We ran DFT (r2SCAN) on Ti3Mn2In (space group P4/mmm) and found that its calculated band gap is 0.00 eV.